DFT results

Sn3O4 in P21/c, +3% biaxial strain in the (100) plane, other dimensions held by r2SCAN+rVV10 → mean NN distance 2.082 Å, distance from tin to the closest atom in its first coordination shell 2.064 Å, maximum first-shell Sn–neighbour separation r_max 2.137 Å
Ti2In2O7 in C2/m, monoclinic by vdW-DF → V/N 14.7 Å^3/atom